Simulation summary

| formula | space group | system | theory | remark | result |
|---|---|---|---|---|---|
| Si (001) (2×1 phase, Cl-capped elsewhere) | - | band of the symmetric As-Cl stretch of Cl bonded to As (one mode per cell) at the reacting site after the step AsCl3(g) → AsCl2* + Cl* (at the two atoms of one dimer (bare Si and bare Si)), simulation cell of 2.4 nm² | GGA-PBEsol | the product may have lower forms | harmonic vibrational frequency 391 cm-1 |
| alpha-quartz SiO2 | P3221 | F on O's site next to interstitial H, charge 0, C1 symmetry, local vibrational mode: the 2nd highest of 4, a bend or wag of H across its bond to Si, in a phonon gap | RPBE at r²SCAN's lattice | its lab check passed, but had no case like this | harmonic frequency 932 cm-1 |
| otherwise H-covered Ge(110) | - | band of the bend of GeH bonded to three Ge (the lower in wavenumber of 2 such; one mode per cell) at the reacting site after the step GeH3* → GeH* + H2(g) (at two bonded surface atoms (Ge-GeH3 and Ge-H)), 1.4 nm² cell | rev-vdW-DF2 | the product may have lower forms | harmonic vibrational frequency 526 cm-1 |
| m-HfO₂ | - | N interstitial next to the N interstitial, charge +2, at a 3-fold site of O, C1 symmetry, local vibrational mode: the highest of 4, shared by the defect's N and N | r²SCAN | its lab check passed, but had no case like this | harmonic frequency 1681 cm-1; harmonic vibrational wavenumber after double ¹⁴N → ¹⁵N substitution of the defect's two N atoms 1625 cm-1 |
| (0001) face of beta-Si₃N₄ carrying 6.0 NH₂ sites and 6.0 NH sites per nm² | - | band of the C-H stretch of CH3 bonded to N (the 2nd highest in wavenumber of 3 such; one mode per cell) at the reacting site after the step N-H* + HfCp(NMe2)3 → N-Hf(C5H5)(NMe2)2* + HNMe2, simulation cell of 1.5 nm² | r²SCAN+rVV10 | such values missed their lab check in r2SCAN+rVV10; the product may have lower forms | harmonic vibrational frequency 3091 cm-1; anharmonic vibrational frequency in the Morse approximation 2951 cm-1; harmonic frequency with H replaced by D 2284 cm-1 |
| 4H-SiC | P63mc | Cl on C's site next to interstitial H, 4H polytype, charge 0, Cs symmetry, local vibrational mode: the 2nd highest of 3, a bend or wag of H across its bond to Si | HSE06 at r²SCAN's lattice | - | harmonic frequency 1436 cm-1 |